{"formula": "Sn2Se3S", "sg": "R-3m", "xc": "SevenNet-l3i5 (machine-learned potential)", "Hill-averaged shear modulus GH [GPa]": 14.30, "isotropic Young's modulus in the Voigt–Reuss–Hill (VRH) scheme [GPa]": 36.81, "highest zone-center phonon frequency of the computed cell [cm^-1]": 274.1, "mixing energy relative to SnS2 and SnSe2 in the Fd-3m structure [meV per atom]": 5.179, "Poisson's ratio (Hill)": 0.287, "polycrystalline longitudinal sound velocity [km s⁻¹]": 3.068}